Computed values

When BaIn2P2 (P63/mmc, #194) is calculated with GGA-PBEsol, the compression modulus is 54 GPa. When CdHgZnSe3 (Imm2) is calculated with LAK (remark: doubtful: it includes the strain energy of another functional's geometry), the formation energy from the elements is -0.56 eV atom⁻¹.